First-principles data

Crystal & Symmetry & Method & Remark & Result & experimental value \\
\hline
PtSnTe & P213, no. 198 & HSE06 & - & computed bandgap energy 0.25 eV & - \\
P4Se5 (401) & Pna21, no. 33 & r2SCAN+D4 & - & surface energy γ 0.15 J/m² & - \\
K2Cu(SeO4)2·6H2O Tutton's salt & - & r2SCAN+U+rVV10 & the magnetic order is undecided & largest atom-resolved magnetic moment 0.78 Bohr magnetons; saturation magnetization 0.04 T; lowest energy among non-FM spin configurations, referenced to FM 0.0 meV per magnetic atom & - \\
MnFe7 (101) & I4/mmm, no. 139 & r²SCAN & - & surface energy γ 2.35 J/m² & - \\
rhombohedral BiAlO3 & - & r2SCANh & - & V/N 11.1 Å³ per atom & - \\
SiICl2 & C2/m & rev-vdW-DF2 & - & E_form -0.92 eV/atom & - \\
manganochromite (manganese chromite) & - & r2SCAN+U & - & ρ 4.91 g/cm³; energy above the convex hull of competing phases -46 meV atom⁻¹ & density = 4.951 g/cm³ (spinel, X-ray density) \\
Cu3VSe2S2 & Cmm2, no. 35 & r²SCAN & - & modulus of elasticity in shear 26 GPa; elastic modulus 65 GPa & - \\